First-principles data

formula & case & method & remark & adsorption energy (negative if bound) [eV] \\
\hline
ZrCl4 on Si(100)-(2×1) with each dimer atom capped by a single Cl & coverage 0.85 per nm², intact & RPA+rSE@PBEsol//r2SCAN+rVV10 & not checked against measurements & -0.35 \\
SiMe3(OEt) adsorbed on hydroxylated α-Al2O3(0001), with 15.3 bridging OH per nm² & coverage 0.73 per nm², intact & RPBE-D3//r2SCAN+rVV10 & not checked against measurements & -0.87 \\